First-principles data

Within r2SCAN+rVV10, the reaction H2S → SH* + H* (dissociative adsorption) on bare MgO(100) surface (1.41 nm² slab cell) (remark: not checked against measurements) is found to have an energy of adsorption before reaction, with negative values for bound states of -0.39 eV and a product energy referenced to the separated reactants of -0.65 eV.
Within r2SCAN ΔSCF on r2SCAN+rVV10 geometries, a surface Pt atom (bonded to 9 Pt, and to C of the adsorbate; 0.2 Å above the adsorbate-free surface's top heavy atom; one of 2 alike) beside reacted GaEt3 (split into C2H5Ga (on Pt) and 2 × C2H5 (on Pt)) on bare (111)-oriented platinum surface (adsorbed at an areal density of 0.94/nm²) (remark: its lab check passed, but had no case like this; other products may be lower) is found to have a Pt 4f7/2 core-level binding energy relative to E$_F$ (calibrated against one experimental peak) of 71.52 eV, a Pt 4f7/2 core-level shift with respect to the substrate line of 0.46 eV, a Pt 4f7/2 initial-state shift vs. the substrate line of -0.02 eV and a relaxation contribution to the Pt 4f7/2 chemical shift with respect to the substrate peak of 0.48 eV.
Within HSE06 ΔSCF on r2SCAN+rVV10 geometries, a C atom (bonded to H and 2 C; one of 4 alike) of intact adsorbed HfCp(NMe2)3 on clean β-Ga$_2$O$_3$(010) surface (adsorbed at an areal density of 0.73/nm²) (remark: not checked against measurements; the surface is metastable, as it has a lower form; partly dissociated, with a bond stretched by over 18%; a bond of the surface opens) is found to have a C 1s binding energy shift relative to C bonded to H, 2 C and Hf in gas-phase HfCp(NMe2)3 of -0.68 eV.
An O atom (bonded to 2 Ga and 1 Zn; to 2 Ga and 2 Zn without the defect; 2.49 Å from the defect) at an O vacancy holding one H (charge +1; as H on metal; the missing O was bonded to 3 Ga; nearest metals Ga at 1.6 Å, Ga at 2.0 Å, Ga at 3.0 Å, Ga at 3.1 Å and Zn at 3.3 Å) in Ga-Zn-O in the amorphous phase (Ga:Zn at. ratio 5:1) was studied in HSE06 on r2SCAN geometries (remark: such values missed their lab check; a learned potential made the glass; includes a lasting rearrangement of the glass), where its NQCC C_Q for ¹⁷O equals 5.11 MHz.
HfO$_2$ (monoclinic, P21/c) with an Se anion-site fraction of 3.12% (Hf$_{32}$O$_{62}$Se$_2$ periodic cell, no epitaxial constraint, relaxed lattice) was studied in DFT (PBEsol) (remark: not checked against measurements), where its direction-averaged optical permittivity equals 5.29.
Within RPBE on r2SCAN geometries, Fe migration by the vacancy mechanism in HfC in Fm-3m (on Hf's site, paired with a vacancy of Hf) (remark: the same calculation in r2SCAN missed its lab check; a lower path may be missing) is found to have an E$_a$ for diffusion at constant c$_v$ of 2.74 eV.
A Fe$_{i}$ center in BN in No. 216 (net charge -1, 1 unpaired e⁻, 1E20 defects/cc, free-carrier scattering omitted) was studied in PBEsol (partly with r2SCAN force constants) + T-matrix and Boltzmann transport (remark: the same calculation in r2SCAN missed its lab check on dopants that give free carriers; the defect's scattering is probably a little low; leaves out scattering by the defect's spin or reorientation; may not be converged in the phonon mesh; from a small supercell, whose images affect the defect strongly; sensitive to a small gap between the defect's levels), where its LTC at 300 K with a 20 nm boundary MFP equals 48.1 W/mK, its LTC at 300 K with a 100 nm boundary MFP equals 94.4 W/mK and its LTC at 300 K with a 1000 nm boundary MFP equals 135 W/mK.
the reaction RhCp(CO)2* → RhCp(CO)* + CO* on Rh(211) precovered with 7.9 NH per nm² (simulation cell of 1.78 nm² in the surface plane) was studied in optB88-vdW//rev-vdW-DF2 (remark: the same calculation in rev-vdW-DF2 missed its lab check on clean surfaces' barriers; an adsorbate's ring lies on the surface, and has nearly left its metal; the barrier may be too high, as the path starts above the reactants' lowest state), where its E$_{TS}$ − E$_{IS}$, with the adsorbed reactant as initial state equals 0.77 eV.
A Co$_{Si}$ center in β-CSi (3C polytype, charge -2, spin 3/2, about Td symmetry, nucleus: C with 3 Si at 1.82 Å and 1 Co at 2.02 Å, 2.02 Å from the atom with the most spin, mean of 4 alike) was studied in HSE06 hybrid DFT, where its smallest-magnitude principal value of the ¹³C hyperfine tensor equals 2.33 MHz, its ¹³C hyperfine principal value A$_2$ (intermediate in magnitude) equals -3.44 MHz, its principal ¹³C hyperfine coupling constant of largest magnitude equals -3.44 MHz and its part of the ¹³C hyperfine constant a$_{iso}$ due to core-electron spin polarization equals -1.23 MHz.
Randomly placed interstitial C atoms in CoAl in Pm-3m (6.1 per 100 lattice sites, begun with parallel moments) was studied in LDA on PBEsol geometries (remark: not fully relaxed), where its density of states at the Fermi level equals 0.66 states/(eV atom).
Within HSE06 hybrid DFT, C on O's site with added F near the interface of amorphous SiO2 on amorphous InGaZnO4 (1.7 Å into the amorphous InGaZnO4 from interface 1) (remark: one site in one model; includes a wider rearrangement of the stack; an unsure charge correction; its depth differs with its charge; not checked against measurements) is found to have an E$_{bind}$ (> 0 if bound) relative to interstitial F 5.1 Å into amorphous InGaZnO$_4$, E$_F$ at VBM (a-InGaZnO$_4$) of 0.40 eV, a F dissociation energy to interstitial F 5.1 Å into a-InGaZnO$_4$, E$_F$ at mid-gap of a-InGaZnO$_4$ of 0.40 eV and a binding energy relative to interstitial F 5.1 Å into amorphous InGaZnO$_4$, bound positive, Fermi level at the amorphous InGaZnO$_4$ conduction band edge of 0.40 eV.
A surface O atom (bonded to H and Zn, and to In of the adsorbate; donating an H bond to O; 0.6 Å above the adsorbate-free surface's top heavy atom) beside the adsorbed product of the step O-H* + InMe2(dmp) → O-InMe(dmp)* + CH4 (dmp = 3-dimethylaminopropyl) on hydroxylated w-ZnO(0001) with a bridging OH coverage of 5.6 nm⁻² (adsorbed at an areal density of 0.92/nm²) was studied in r2SCAN ΔSCF on r2SCAN+rVV10 geometries (remark: its lab check passed, but had no case like this; the slab has an unscreened polarization field; the slab's own field lowers the top's lines by roughly 0.2 eV against the substrate's; the product may have lower forms), where its O 1s BE (vs. E$_{vac}$ of the adsorbate-free surface, one-point calibration to experiment) equals 534.15 eV, its O 1s core-level shift with respect to the substrate line equals 0.87 eV and its O 1s initial-state shift vs. the substrate line equals -0.09 eV.
Within RPBE//rev-vdW-DF2, the dissociation of adsorbed SiCl$_3$N(CH$_3$)$_2$ into adsorbed SiCl$_2$N(CH$_3$)$_2$ and Cl on Mo/Si-terminated tetragonal MoSi$_2$(110) (remark: no saddle was found on the path) is found to have an apparent activation energy along the proposed path, relative to the reactant in the gas phase of 0.16 eV.
An O atom (neighbours Ga at 1.89 Å (which has 4 O), Ga at 1.89 Å (3 O), In at 2.18 Å (5 O); 2.8 Å from the defect) at interstitial H (charge -1; as H on metal; nearest metals Ga at 1.6 Å, Ga at 2.2 Å, Ga at 2.6 Å, In at 2.8 Å and Ga at 3.1 Å) in In-Ga-O in the amorphous phase (In:Ga at. ratio 1:2) was studied in LAK on r2SCAN geometries (remark: such values missed their lab check; a learned potential made the glass; usually not the lowest form at this charge), where its NQCC C_Q for ¹⁷O equals 3.27 MHz and its η (EFG) equals 0.42.
Within ωB97M-V/SMD//B3LYP-D4 with no outer waters, [Ti(C$_2$H$_3$O$_2$)(H$_2$O)$_5$]2+ in water (pentagonal bipyramidal, doublet, ligand bound by 2 carboxyl O; ligand, in any protonation state: acetate) is found to have a Wiberg bond order between titanium and the coordinated carboxyl oxygen of 0.39, a minimum titanium–water Wiberg bond index of 0.32 and a maximum Ti–OH₂ Wiberg bond index of 0.38.
Within ωB97X-D3(BJ), the gas-phase proton-transfer reaction Al(CH$_3$O)(CH$_3$)Cl + CH$_3$OH → Al(CH$_3$O)$_2$Cl + CH$_4$ is found to have an activation entropy ΔS‡ at 298 K and 1 bar for the singlet pathway from isolated reactants of -164.9 J/(mol K) and a ZPE contribution to ΔH‡ relative to the separated reactants on the singlet surface of -4.6 kJ mol⁻¹.